{"compound": "the gas-phase reaction PBr3 → PBr2 + Br", "method": "a collision-limit estimate on ωB97M(2)//PBE0-D3(BJ)", "remark": "not checked against measurements", "upper-bound log10 k(p→∞) at 200 °C, with k in s⁻¹": -10.8, "upper-bound log10 k(p→∞) at 300 °C, with k in s⁻¹": -5.9, "upper-bound log10 k(p→∞) at 400 °C, with k in s⁻¹": -2.6}
{"compound": "gas-phase reaction [Ca(NH2)2]2 → 2 Ca(NH2)2", "method": "a collision-limit estimate on ωB97M(2)//PBE0-D3(BJ)", "remark": "not checked against measurements", "upper-bound log10 k(p→∞) at 200 °C, with k in s⁻¹": -13.2, "upper-bound log10 k(p→∞) at 300 °C, with k in s⁻¹": -7.5, "upper-bound log10 k(p→∞) at 400 °C, with k in s⁻¹": -3.4}
{"compound": "gas-phase reaction Ba(guan)2 → Ba(guan) + guan", "system": "guan: N,N'-diisopropyl-2-dimethylamidoguanidinato", "method": "a collision-limit estimate on ωB97M(2)//PBE0-D3(BJ)", "remark": "not checked against measurements", "upper-bound log10 k(p→∞) at 200 °C, with k in s⁻¹": -21.1, "upper-bound log10 k(p→∞) at 300 °C, with k in s⁻¹": -13.7, "upper-bound log10 k(p→∞) at 400 °C, with k in s⁻¹": -8.6}
{"compound": "gas-phase reaction AlMe2(SiMe3) → AlMe2 + SiMe3", "method": "a collision-limit estimate on CCSD(T)//PBE0-D3(BJ)", "remark": "not checked against measurements", "upper-bound log10 k(p→∞) at 200 °C, with k in s⁻¹": -14.1, "upper-bound log10 k(p→∞) at 300 °C, with k in s⁻¹": -8.5, "upper-bound log10 k(p→∞) at 400 °C, with k in s⁻¹": -4.6}
{"compound": "gas-phase reaction LaCp2Et → LaCp2 + Et", "method": "a collision-limit estimate on CCSD(T)//PBE0-D3(BJ)", "remark": "not checked against measurements; a large T1 diagnostic", "upper-bound log10 k(p→∞) at 200 °C, with k in s⁻¹": -11.1, "upper-bound log10 k(p→∞) at 300 °C, with k in s⁻¹": -6.0, "upper-bound log10 k(p→∞) at 400 °C, with k in s⁻¹": -2.5}
{"compound": "gas-phase reaction [Ga(vinyl)Cl2]2 → 2 Ga(vinyl)Cl2", "method": "a collision-limit estimate on PBE0-D3(BJ)", "remark": "not checked against measurements", "upper-bound log10 k(p→∞) at 200 °C, with k in s⁻¹": 9.0, "upper-bound log10 k(p→∞) at 300 °C, with k in s⁻¹": 10.8, "upper-bound log10 k(p→∞) at 400 °C, with k in s⁻¹": 12.1}
{"compound": "gas-phase reaction GeH3(NEtMe) → GeH3 + NEtMe", "method": "a collision-limit estimate on CCSD(T)//PBE0-D3(BJ)", "remark": "not checked against measurements", "upper-bound log10 k(p→∞) at 200 °C, with k in s⁻¹": -14.2, "upper-bound log10 k(p→∞) at 300 °C, with k in s⁻¹": -8.5, "upper-bound log10 k(p→∞) at 400 °C, with k in s⁻¹": -4.5}
{"compound": "the gas-phase reaction [ZnHBr]2 → 2 ZnHBr", "method": "a collision-limit estimate on ωB97M(2)//PBE0-D3(BJ)", "remark": "not checked against measurements", "upper-bound log10 k(p→∞) at 200 °C, with k in s⁻¹": 8.8, "upper-bound log10 k(p→∞) at 300 °C, with k in s⁻¹": 10.1, "upper-bound log10 k(p→∞) at 400 °C, with k in s⁻¹": 11.1}
{"compound": "the gas-phase reaction SnCl3(OMe) → SnCl3 + OMe", "method": "a collision-limit estimate on ωB97M-V//PBE0-D3(BJ)", "remark": "not checked against measurements", "upper-bound log10 k(p→∞) at 200 °C, with k in s⁻¹": -13.9, "upper-bound log10 k(p→∞) at 300 °C, with k in s⁻¹": -8.2, "upper-bound log10 k(p→∞) at 400 °C, with k in s⁻¹": -4.2}
{"compound": "gas-phase reaction CuCp(PEt3) → CuCp + PEt3", "method": "a collision-limit estimate on ωB97M-V//PBE0-D3(BJ)", "remark": "not checked against measurements; unsure, as CCSD(T) disagrees", "upper-bound log10 k(p→∞) at 200 °C, with k in s⁻¹": -6.0, "upper-bound log10 k(p→∞) at 300 °C, with k in s⁻¹": -1.8, "upper-bound log10 k(p→∞) at 400 °C, with k in s⁻¹": 1.2}
{"compound": "the gas-phase reaction Mg(EtCp)2 → Mg(EtCp) + EtCp", "method": "a collision-limit estimate on ωB97M-V//PBE0-D3(BJ)", "remark": "not checked against measurements", "upper-bound log10 k(p→∞) at 200 °C, with k in s⁻¹": -17.0, "upper-bound log10 k(p→∞) at 300 °C, with k in s⁻¹": -10.4, "upper-bound log10 k(p→∞) at 400 °C, with k in s⁻¹": -5.8}
{"compound": "gas-phase reaction AlMe2(nPr) → AlMe2 + nPr", "method": "a collision-limit estimate on ωB97M(2)//PBE0-D3(BJ)", "remark": "not checked against measurements", "upper-bound log10 k(p→∞) at 200 °C, with k in s⁻¹": -17.5, "upper-bound log10 k(p→∞) at 300 °C, with k in s⁻¹": -11.1, "upper-bound log10 k(p→∞) at 400 °C, with k in s⁻¹": -6.6}